Computed values

According to r2SCAN-L, v(W)[0] (site 2 of 2) in tantalum tungsten nitride Ta₃W₂N₅ (space group No. 38) (50 atoms per supercell, pure elements as reference) (remark: doubtful: it includes the strain energy of another functional's geometry) has an E_f of -2.4 eV.
According to LDA, v(Zn)[0] (site 3 of 4) in magnesium zinc sulfide Mg₃Zn₄S₇ (space group No. 8) (42 atoms per supercell, pure elements as reference) (remark: doubtful: it includes the strain energy of another functional's geometry) has an E_f of 4.6 eV.